DFT results

crystal; space group; system; functional; remark; result
amorphous WO3 with an OH density of 4.1 nm⁻², as a model of native W oxide; -; reaction MoCp2H2 → MoH(C5H5)2* + H* (MoCp2H2 = bis(cyclopentadienyl)dihydridomolybdenum), simulation cell cross-section 1.46 nm²; r2SCAN+rVV10; "an unconfirmed saddle; one patch of a glass that a learned potential made"; "Bader charge of the reacting W atom at the transition state 2.77 e; Bader charge of the reacting O atom at the transition state -0.99 e; Bader charge of the reacting Mo atom at the transition state 1.49 e; Bader charge of the reacting H atom at the transition state -0.29 e"
orthorhombic Hf0.5Zr0.5O2 film between (001)-oriented tungsten electrodes, with 6.0 extra oxygen atoms per square nanometer; -; "O atom (bonded to 2 Hf at 2.06 to 2.21 Å and 2 Zr at 2.22 to 2.66 Å; 2.1 Å from the defect's centre; 4.0 Å into the orthorhombic Hf0.5Zr0.5O2 from the electrode's outer plane that the polarization points away from) at an O vacancy (3.9 Å into the orthorhombic Hf0.5Zr0.5O2 from the electrode's outer plane that the polarization points away from) in a stack"; LAK ΔSCF on r2SCAN geometries; "atoms' shifts narrowly missed their lab check; one small model of the interface; the stack has a lower, rebuilt form; includes a wider rearrangement of the stack; the shift's zero is unsure by a few tenths of an eV"; core-level O 1s binding-energy shift (relative to the mean line 3 to 5.5 Å from the metal in the orthorhombic Hf0.5Zr0.5O2 without the defect) 0.20 eV
monoclinic ZrO2; P21/c; interstitial H, charge 0, spin 1/2, about C1 symmetry, nucleus: Zr with 7 O at 2.13 to 2.26 Å and 1 H at 2.36 Å, with the most spin; DD-PBE0 on HSE06 geometries; this charge is never the stable one; net spin on the atom (in its Voronoi cell) 0.349 electrons
gaseous IrCp(CO)(py); -; name: carbonyl(cyclopentadienyl)(pyridine)iridium; PBE0-D3(BJ)//ωB97X-D3(BJ); not checked against measurements; "vertical ionization energy 6.01 eV; adiabatic ionization energy 5.88 eV; vertical electron affinity 0.19 eV; adiabatic electron affinity 0.53 eV; anion vertical detachment energy 0.63 eV"